First-principles data

HfTaC2 [P4/mmm] / PBEsol / density of states N(E) averaged over approximately E_F ± 0.2 eV 0.269 states/eV per atom / average v_F 7.994 10⁵ m/s / ħω_p (directional average) 6.558 eV / ħω_p,ab 6.409 eV / Drude plasma frequency for light polarized along c 6.845 eV / direction-averaged resistivity scaling figure of merit (ρ_0λ) 9.729 10⁻¹⁶ Ω m²
NbPtSe4 [P2/m], at 8 GPa / LDA / density of states N(E) averaged over approximately E_F ± 0.2 eV 0.634 states/eV per atom
ordered Sn0.5Ge0.5 [Imm2] / PBE+rVV10L / density of states N(E) averaged over approximately E_F ± 0.2 eV 0.062 states/eV per atom
NbWSe4 [P-6m2], uniaxial strain ∥ [1-100]: -1.5% / GFN1-xTB (tight binding) (remark: doubtful: it relaxed to a cell whose proportions differ from the given one's by over 8%) / density of states N(E) averaged over approximately E_F ± 0.2 eV 0.769 states/eV per atom / strain energy 1.398 meV per atom / σ (uniaxial, tension positive) -1.705 GPa
CsCl-type AlRu / LDA+SOC / density of states N(E) averaged over approximately E_F ± 0.2 eV 0.776 states/eV per atom / average v_F 5.574 10⁵ m/s
ZrTiNbN3 [Imm2] / LDA / density of states N(E) averaged over approximately E_F ± 0.2 eV 0.404 states/eV per atom
NiCdSb3 [I4mm] / r2SCAN (remark: doubtful) / density of states N(E) averaged over approximately E_F ± 0.2 eV 0.575 states/eV per atom
PtNiCu3 [R3m], +3% biaxial strain parallel to (0001) / LDA / density of states N(E) averaged over approximately E_F ± 0.2 eV 0.846 states/eV per atom / spin polarization near E_F -37.35 % / largest single-site spin moment (m_max) 0.336 Bohr magnetons
LuCu2Si2 [I4/mmm] / PBEsol / density of states N(E) averaged over approximately E_F ± 0.2 eV 0.200 states/eV per atom / ħω_p (directional average) 4.853 eV / ħω_p,ab 4.975 eV / Drude plasma frequency for light polarized along c 4.597 eV / direction-averaged resistivity scaling figure of merit (ρ_0λ) 17.02 10⁻¹⁶ Ω m² / bulk resistivity × MFP, basal plane 17.37 10⁻¹⁶ Ω m²
B2NAs [R3m], constrained to the B2NP lattice / PBE / density of states N(E) averaged over approximately E_F ± 0.2 eV 0.069 states/eV per atom
Na2AsF [P-6m2], external pressure of 5 GPa / PBEsol / density of states N(E) averaged over approximately E_F ± 0.2 eV 0.135 states/eV per atom
vanadium trialuminide [I4/mmm], constrained to the TiAl3 lattice / PBE / density of states N(E) averaged over approximately E_F ± 0.2 eV 0.236 states/eV per atom / average v_F 2.042 10⁵ m/s
RhPtO4 [Cmmm], uniaxial strain ∥ [010]: -0.75% / PBEsol (remark: doubtful: the average over energy may be far from the value at the Fermi level itself, and can even change the other way) / density of states N(E) averaged over approximately E_F ± 0.2 eV 0.651 states/eV per atom
ordered Ta0.4Nb0.6C [R-3m], constrained to the Ta2Nb3N5 lattice / r2SCAN / density of states N(E) averaged over approximately E_F ± 0.2 eV 0.340 states/eV per atom
elemental silicon [Pm-3m] / r2SCAN / density of states N(E) averaged over approximately E_F ± 0.2 eV 0.400 states/eV per atom / average v_F 13.73 10⁵ m/s
Sb [Pm-3m], at 4 GPa / r2SCAN (remark: doubtful) / density of states N(E) averaged over approximately E_F ± 0.2 eV 0.426 states/eV per atom